Computed values

[DFT-PBEsol] B3 AlAs, diffusion of the Ti_Al-V_Al complex, path: the lowest for long-range travel, charge -2 (remark: not checked against measurements): migration barrier = 1.44 eV, migration volume (positive if pressure raises the barrier) = -3.8 Å³, slope of the migration barrier with tensile biaxial strain in the (001) plane (minimum over orientations) = -12 meV/%, slope of the migration barrier with tensile biaxial strain in the (001) plane (maximum over orientations) = 75 meV/%, slope of the migration barrier with tensile strain under uniaxial stress along [110] (minimum over orientations) = -22 meV/%, slope of the migration barrier with tensile strain under uniaxial stress along [110] (maximum over orientations) = 62 meV/%
[r2SCAN on r2SCAN+rVV10 geometries] pristine C54 TiSi2(001), N atom (bonded to 2 C and Hf; one of 2 alike) of intact adsorbed Hf(NEtMe)4, adsorption density 0.64 nm⁻² (remark: the thin slab distorts; the surface is metastable, as it has a lower form): Bader charge of N (ground state) = -1.26 e, range of the initial-state N 1s shifts over the like atoms (highest less lowest) = 0.25 eV